compound & symmetry & case & theory & remark & e²Qq/h (⁵⁹Co) [MHz] \\
\hline
Ga1 In1 O4 Zn1 & P2/m & Co$_{\mathrm{Ga}}$, Ga and Zn ordered in rows, charge -1, spin 3/2, about Cs symmetry, nucleus: Co with 5 O at 2.00 to 2.26 Å, part of the defect and with the most spin & r²SCAN on HSE06 geometries & not checked against measurements & -55.2 \\